Compound & Symmetry & Functional & Remark & Electron effective mass [m0] \\
\hline
Cl₃Cs₂IMg & Immm & DFT (r2SCAN) & - & 0.41 \\
La₂NaO₆Ta & R3 & DFT-PBEsol & doubtful & 2.76 \\
LaTlSSe & P-6m2 & optB88-vdW & doubtful & 1.12 \\
AuCs₂I & Cmcm & WC & - & 0.70 \\
Cd₃Te₄Zn & P3m1 & TM & - & 0.10 \\
Ba₂I₆KTl & R3 & DFT (r2SCAN) & - & 1.26 \\
Cu₂S₂Se₂SiZn & Fmm2 & OFR2 & - & 0.16 \\
Cd₂HgMg₃S₆ & C2/m & DFT (r2SCAN) & - & 0.29 \\
F₆NiPb₂ & P3̄ & rVV10 & doubtful & 2.40 \\
Ag₃PS₄ & I4̄2m & hybrid DFT (HSE06) & - & 0.24 \\
In₂O₅Sr₂ & I4̄2m & hybrid DFT (HSE06) & - & 0.33 \\
Na₃O₈V & I4̄2m & LDA+U & - & 2.41 \\
F₆NaRu & R3̄ & DFT (LDA) & doubtful & 5.11 \\
BaF₆VZn & P312 & DFT-PBEsol & - & 0.56 \\
NaSTl & P3m1 & DFT (r2SCAN) & doubtful & 0.25 \\
Cd4ZnS4Te & I-4m2 & DFT-PBEsol & - & 0.09 \\
Be₂CdS₄Zn & Pc & DFT (r2SCAN) & - & 0.31 \\
BaCaOTe & P6₃mc & BEEF-vdW & - & 0.36 \\
F₆PbPd & R3̄m & MS0 & - & 0.69 \\
F₆PdSr & Fm3̄m & DFT (r2SCAN) & doubtful & 1.76 \\
HRbSn & P2₁/m & HLE17 & - & 0.20 \\
CaH₆Pd & R3̄m & HLE17 & - & 0.38 \\
BaF₆Hf & R3̄m & DFT (r2SCAN) & - & 0.97 \\
BrCl₂F₆K₃ & C2/m & hybrid DFT (HSE06) & - & 1.02 \\
AlSiTe₃ & C2/m & rVV10 & - & 0.41 \\
As₂STe₂ & R3̄m & LDA (VWN) & - & 0.08 \\
As₂CdK₂Mg & P4̄m2 & BEEF-vdW & - & 0.09 \\
Al5As4Sb & I-4 & DFT (r2SCAN) & doubtful & 0.32 \\
CsKSe & P42/mmc & mBEEF & - & 0.38 \\
Sr2Cu2SSeF2 & P4mm & DFT-PBEsol & - & 0.28 \\
CdS₃Se₂Zn₄ & R3m & DFT (r2SCAN) & - & 0.16 \\
GeLi₂O₃ & Cc & TASK & - & 0.64 \\